Crystal  Space group  System  Theory  Remark  Result
one In atom on an ideal, vacancy-free GaS ML membrane (freestanding)  -  where it lands, in a periodic sheet of 64 atoms  r2SCAN+rVV10  -  highest filled level relative to the vacuum (on the atom's side) -3.68 eV; lowest empty level relative to the vacuum (on the atom's side) -3.35 eV
silicon (Si)  Fd$\bar{3}$m, #227  periodically ordered alloy containing 1 Al_Si per 16 Si lattice sites, neutral Si15Al cell of symmetry F-43m, in shear on (111) along [11-2], other stresses relaxed  DFT-r2SCAN  -  distance between the Si-Al neighbours that the load stretches most (at 0% shear strain) 2.415 Å; distance between the Si-Al neighbours that the load stretches most (at 1.4% shear strain) 2.416 Å; distance between the Si-Al neighbours that the load stretches most (at 3.5% shear strain) 2.420 Å; distance between the Si-Al neighbours that the load stretches most (at 7% shear strain) 2.428 Å; distance between the Si-Al neighbours that the load stretches most (at 10.5% shear strain) 2.436 Å; distance between the Si-Al neighbours that the load stretches most (at 14% shear strain) 2.444 Å
amorphous InGaZnO4 of low density (5.24 g/cm³)  -  O atom (bonded to 2 Ga and 2 Zn at 1.88 to 2.08 Å), defect-free, quenched sample 8  LAK on r2SCAN geometries  such values missed their lab check; a learned potential made the glass  quadrupole coupling C_Q of ¹⁷O -2.68 MHz
layer of N adatoms on the Si-terminated HfSi(210) surface (b < c < a setting)  -  1.07 nm² cell  optB88-vdW//rev-vdW-DF2  not checked against measurements; the surface itself rearranges; lies above a mixture of thinner and denser layers in rev-vdW-DF2; may be far too high, as forms that rebuild the surface were set aside  mean formation energy per adsorbate (15.0 per nm², against N2(g)) -1.20 eV
the gas-phase dissociation SbEt2 → SbEt + C2H5  -  -  ωB97M-V//ωB97X-D3(BJ)  not checked against measurements  bond dissociation energy at 0 K 2.13 eV
the gas-phase dissociative ionization e⁻ + ZrCl(NMe2)2 → ZrCl(NMe2) + NMe2⁺ + 2 e⁻  -  -  PBE0-D3(BJ)//ωB97X-D3(BJ)  not checked against measurements; a ground state's spin is unsure; the ion is taken intact, though it has a lower isomer  thermochemical threshold energy at 0 K 12.59 eV
ZnO:Ga (P6_3mc, N_Ga = 5.9×10²⁰ cm⁻³, substitutional on 1.39% of the Zn sublattice)  -  periodic array of neutral dopants, at the undoped r2SCAN lattice, no spin-orbit coupling  LAK on r2SCAN geometries  not checked against measurements  Fermi level above the conduction band edge (undoped host with as many electrons in rigid bands) 0.835 eV; density of states at the Fermi level (undoped host with as many electrons in rigid bands) 1.4e+21 per eV per cm³
monoclinic hafnium oxide  P2$_1$/c, #14  La$_\text{Hf}$-H$_\text{i}$ associate, charge +1, spin 1/2, about C1 symmetry, nucleus: Hf with 7 O at 2.02 to 2.47 Å, 2.05 Å from the atom with the most spin  r2SCAN on HSE06 geometries  the isotropic part lacks core polarization  isotropic ¹⁷⁷Hf hyperfine coupling a -18.9 MHz; axial ¹⁷⁷Hf hyperfine coupling b (A∥ = a + 2b) -0.84 MHz
bare GaAs(110) surface  -  reaction Ga(CH3)3(g) → Ga(CH3)2* + CH3* (dissociative adsorption; Ga(CH3)2 goes to the As atom and CH3 to the Ga atom) at two bonded surface atoms (bare Ga and bare As), 1.35 nm² cell  r2SCAN+rVV10  not checked against measurements  reaction energy (from the separated reactants to the product) -1.41 eV
Cu (111), bare  -  reaction Ru(tmm)(CO)3 → Ru(tmm)(CO)2* + CO* (Ru(tmm)(CO)3 = tricarbonyl(trimethylenemethane)ruthenium) at a full inhibitor layer of butylamine (bound by BuNH2 → C4H10N* + ½ H2; 6.1 per nm²), 1.48 nm² cell, gas at 10 Pa  transition-state theory on optB88-vdW//r2SCAN+rVV10  not checked against measurements; a surface atom is drawn up, over an unknown barrier; from a constrained structure, not a true saddle; the final products' energy is unknown; with estimated vibrations  log10 of the net rate per site in s⁻¹, ignoring competing reactions (150 °C) -50.8; log10 of the net rate per site in s⁻¹, ignoring competing reactions (250 °C) -41.2; log10 of the net rate per site in s⁻¹, ignoring competing reactions (350 °C) -34.7
Si(OSiH$_3$)$_3$-GeH$_3$ + CH3C(O)OOH reaction in water (Si–Ge bond oxidation, cluster model of SiGe under native oxide)  -  3 further explicit waters, etchant at 1 mol/L, multistep oxidation  PBE0-D3(BJ)/SMD//B3LYP-D4  this method missed its lab check; the change with temperature is unreliable; ωB97M-V's barriers for Ge and SiGe are far above those from measured etch rates  log10 of the Eyring rate per bond in s⁻¹ (80 °C, 1 mol/L of etchant) -0.4
C$_2$F$_3$Cl⁺ → F⁺ + CFClCF in the gas phase  -  parent molecule: chlorotrifluoroethylene  ωB97M-V//ωB97X-D3(BJ)  not checked against measurements  dissociation energy at 0 K 13.42 eV
amorphous phase of In-Ga-Zn-O with 2:1:2 cation stoichiometry  -  Ga atom (neighbours O at 1.86, 1.86, 1.87 and 1.92 Å; H at 1.99 Å; nearest metal Zn at 2.89 Å; 1.99 Å from the defect) at interstitial H (charge 0; as H on metal; nearest metals Zn at 1.7 Å, Ga at 2.0 Å, In at 2.9 Å, In at 3.0 Å and Ga at 3.2 Å)  HSE06 on r2SCAN geometries  a learned potential made the glass; the structure isn't a minimum in HSE06; this method's Ga and In couplings were 30 to 70% too small in two measured radicals; the isotropic part lacks core polarization; this form is never the stable one in HSE06  isotropic ⁶⁹Ga hyperfine coupling -140 MHz; principal ⁶⁹Ga hyperfine value (smallest in size) -135 MHz; principal ⁶⁹Ga hyperfine value (middle in size) -142 MHz; principal ⁶⁹Ga hyperfine value (largest in size) -144 MHz
alpha-quartz silica  -  C$_\text{O}$-H$_\text{i}$ associate, in its lowest form at each charge  DFT-r2SCAN  not checked against measurements  relaxation volume (charge 0) 10.7 Å³
an adlayer of CO on Si-terminated TaSi2(10-12)  -  1.53 nm² cell  r2SCAN+rVV10//rev-vdW-DF2  not checked against measurements; at best metastable in rev-vdW-DF2; lies above a mixture of thinner and denser layers in rev-vdW-DF2  mean adsorption energy per adsorbate (negative if bound) (11.8 per nm²) -0.83 eV
SiH3OC(CH3)(CHC(CH3)(O)) adsorbed on Sc/Si-terminated ScSi(010) (axes c < a < b)  -  -  rev-vdW-DF2  the program warned about an electronic state; a lower, chelated state may have been missed  longest C-O bond length within the adsorbate 1.44 Å; O-Si bond length within the adsorbate 1.75 Å; longest Si-H bond length within the adsorbate 1.71 Å
Cl-passivated Si(001)-(2×1)  -  reaction PH3(g) + Cl* → PH2* + HCl(g) (exchange with a surface group; the two bonds swap partners) at a surface Ge atom next to Si, 2.36 nm² cell  ωB97M-V//r2SCAN+rVV10 with a CCSD(T) cluster correction  not checked against measurements  activation barrier (from the adsorbed state) 0.81 eV; transition-state energy (relative to the separated reactants) 0.66 eV; reverse barrier (from an intermediate) 0.42 eV
aluminum nitride (AlN)  -  Mn$_\text{i}$, charge +1, no free-carrier scattering, 1e20 defects/cm³, averaged over directions  r2SCAN + T-matrix and Boltzmann transport  this method missed its lab check on dopants that give free carriers; the defect's scattering is probably a little low  reduction of the lattice thermal conductivity at 300 K 47 %; added thermal resistivity at 300 K 2.6 m K/kW
W (110), bare  -  reaction [S]* + HfI4 → I* + [S]HfI3* at a full inhibitor layer of butanethiol (bound by BuSH → C4H9* + S* + ½ H2; 2.7 per nm²), 1.48 nm² cell  r2SCAN+rVV10  not checked against measurements  reaction energy (from the separated reactants to the adsorbed products) -0.80 eV; reaction energy (from the separated reactants to the separated products) 3.71 eV
4H-silicon carbide  -  Ti$_\text{Si}$, 4H polytype, charge -1, spin 1/2, on the quasi-cubic site of Si, about C1 symmetry, nucleus: Si with 4 C at 1.83 to 1.90 Å, 3.13 Å from the atom with the most spin  r2SCAN on HSE06 geometries  not fully relaxed; sensitive to the k-mesh  net spin on the atom (in its Voronoi cell) 0.009 electrons
an isolated pair of neutral Be and Mg atoms  -  lowest electronic state found, classical scattering by the repulsive part of the potential, Mg striking Be at rest, by laboratory energy  scalar-relativistic r2SCAN  not checked against measurements  nuclear stopping cross section (at 370 eV) 213 eV Å²; nuclear stopping cross section (at 1109 eV) 307 eV Å²; nuclear stopping cross section (at 3697 eV) 357 eV Å²; nuclear stopping cross section (at 11091 eV) 334 eV Å²
hydroxylated anatase TiO2(001), with 4.7 terminal OH per nm²  -  C atom (in C6H19N2Si, which has no bond to the surface; bonded to 3 H and Si; C-Si 1.86 Å) of reacted SiMe2(NMe2)2 (turned into C6H19N2Si (with H from the slab, with no bond to the surface)), coverage 0.78 per nm²  r2SCAN ΔSCF on r2SCAN+rVV10 geometries  its lab check passed, but had no case like this; the real surface's full reconstruction is left out; other products may be lower  core-level C 1s binding energy (from the vacuum level of the adsorbate-free surface, calibrated to one measured line) 291.01 eV
the reaction CCCC* → 2 C2* on Al/Sc-terminated Al3Sc(111)  -  -  harmonic transition-state theory on rev-vdW-DF2  this method missed its lab check on barriers  log10 of the forward rate constant in s⁻¹ (200 °C) 4.1; log10 of the forward rate constant in s⁻¹ (300 °C) 5.7; log10 of the forward rate constant in s⁻¹ (400 °C) 6.8
Ru(0001) with one fcc-bound H atom per top-layer Ru atom  -  C atom (in C2H2F3O2; bonded to H, 2 O and C) of reacted CF3COOH (turned into C2H2F3O2 (with H from the slab, on Ru)), coverage 0.99 per nm²  PBEsol ΔSCF on r2SCAN+rVV10 geometries  not checked against measurements; other products may be lower  core-level C 1s binding-energy shift (relative to C bonded to 2 O and C in gaseous CF3COOH, after adding the adsorbate-free surface's work function) -3.29 eV